First-principles data

DFT-HSE06 gives LaPt4CuGa2 (11-20) [No. 166] (8.5 Å film) a WF of 4.40 eV.
optPBE-vdW predicts that the (100) surface of Ni4Au2Sn7 [C2/m] (13.2 Å film) has a WF of 4.62 eV.
DFT-PBEsol gives CoVS3 (100) [No. 11] (17.5 Å film) a WF of 5.61 eV.
DFT-HSE06 predicts that NbPtPd4 (100) [No. 65] (7.8 Å film) has a WF of 4.74 eV.